Calculated properties

Calculations on Nb incorporated on the Hf sublattice in monoclinic hafnium oxide [P21/c] (net spin 1 μB at charge 0 and 2 μB at charge -1) with r²SCAN (remark: such energies were too low in their lab check) yield a classical (Franck-Condon) emission energy for radiative electron capture at charge 0 of 0.06 eV and a vertical optical transition energy for electron ionization at q = -1 of 1.66 eV.

Calculations on the Σ5 (110)/(7-10)[001] asymmetric tilt grain boundary in bcc W with PBEsol + Landauer transport (remark: the same calculation in r2SCAN missed its lab check) yield an areal resistance of 1.54 fΩ m², a ⟨R⟩ for electrons impinging from the (110) grain of 56.7 %, a ⟨R⟩ for electrons impinging from the (7-10) grain of 60.5 % and a Landauer–Büttiker conductance per unit area of 0.3819 ×10¹⁵ S/m².

Calculations on the reaction O-H* + Hf(MeCp)2Me(OMe) → O-Hf(MeCp)2(OMe)* + CH4 (Hf(MeCp)2Me(OMe) = methoxo(methyl)bis(methylcyclopentadienyl)hafnium) on SiOCH, modeled as methylated amorphous SiO2 with 2.8 Si-CH3 and 1.4 OH per nm² (1.45 nm² cell) with optB88-vdW//r2SCAN+rVV10 (remark: r2SCAN+rVV10 missed its lab check on barriers; one patch of a glass that a learned potential made; the slab may have a lower form) yield an activation energy from the adsorbed state of 0.88 eV and a transition-state level, with the zero of energy at the separated reactants of -0.44 eV.

With r2SCAN-D4//ωB97X-D3(BJ), we obtain for the gas-phase dissociative electron attachment e⁻ + InBr3(PMe3) → InBr3⁻ + PMe3 (remark: not checked against measurements) a 0 K thermochemical limit for the reaction of -1.06 eV.

Calculations on the reaction of MoBr4(g) with 4/3 (CH3)2NNH2(g) to form Mo(s), 4/3 CH3NCH2(g), 2/3 N2(g) and 4 HBr(g) with r2SCAN+rVV10//rev-vdW-DF2 (remark: this method missed its lab check, putting depositions too far uphill) yield a ZPE-uncorrected reaction energy (electronic energies only) of 2.20 eV, a thermodynamic driving force as ΔG of reaction at 200 °C, each gas at 1 bar of -0.76 eV, a thermodynamic driving force as ΔG of reaction at 300 °C, each gas at 1 bar of -1.26 eV and a thermodynamic driving force as ΔG of reaction at 400 °C, each gas at 1 bar of -1.75 eV.

Calculations on the gas-phase reaction AlH2(OiPr) → AlH2(OH) + propene with ωB97M-V//PBE0-D3(BJ) (remark: not checked against measurements) yield a reaction enthalpy at 298 K of 56.9 kJ/mol, a reaction free energy at 298 K and 1 bar of 7 kJ/mol, a reaction free energy at 500 K and 1 bar of -28 kJ/mol and a reaction free energy at 700 K and 1 bar of -63 kJ/mol.

Calculations on Sb-substituted SiGe (F-43m, 0.926% Sb occupancy on the Ge site, 2.2×10²⁰ cm⁻³) (ordered alloy, periodic array of neutral dopants, at the undoped r2SCAN lattice, no spin-orbit coupling) with r²SCAN (remark: not checked against measurements) yield a height of the Fermi level above the conduction band bottom in the undoped crystal with the same free-electron density and a uniform neutralising background of 0.105 eV.

With HSE, we obtain for wurtzite AlN with Mg on 6.25% of the cation sites and compensating vacancies on 2.08% of the N sites (stress-free, one quasi-random Al45Mg3N47 cell, single domain) (remark: the same calculation in r2SCAN+rVV10 missed its lab check) a piezo coefficient d33 of 6.4 pm/V, a piezo coefficient d31 of -2.5 pm/V, a piezo coefficient d15 of -3.0 pm/V and a film piezoelectric modulus d33,f under substrate clamping, along c of 4.82 pm/V.

Calculations on gaseous CClI (name: chloroiodomethylene) with r2SCAN-D4//ωB97X-D3(BJ) (remark: this method's mean absolute error is over its lab check's limit) yield an IP_vert of 9.03 eV.

Calculations on the elementary step AlHF* → AlF* + H* at the Al/Rh-terminated (110) surface of RhAl with rev-vdW-DF2 (remark: this method puts whole depositions too far uphill; a bond is so stretched that an adsorbate may be little more than its pieces) yield a reaction energy at infinite separation of the adsorbed species of -0.15 eV.

Calculations on the intermediate in the aqueous cleavage of the Si-O bond of Si(CH3)3-OSiH3 (a cluster model of a low-k organosilicate) by HF (3 further explicit waters, etchant at 1 mol/L, associative path; at this point: adduct) with ωB97M-V/SMD//B3LYP-D4 yield a Si-O Wiberg bond order (bond to the leaving group) of 0.46, a partial charge on the central Si from IAO population analysis of 1.53 e, an IAO atomic charge on the departing O atom of -1.01 e and a Wiberg index of the Si–F bond just formed of 0.32.

Calculations on MoF6 adsorbed on amorphous Si2N2O (1.7 NH2/nm², 3.4 OH/nm², 3.4 NH/nm²) (1.18 nm² cell, gas at 10 Pa) with transition-state theory on optB88-vdW//r2SCAN+rVV10 (remark: not checked against measurements; includes a surface proton's move; one patch of a glass that a learned potential made; the slab has a lower form) yield a base-10 logarithm of the equilibrium fractional coverage of the intact adsorbate at 250 °C, without reactions of -4.0.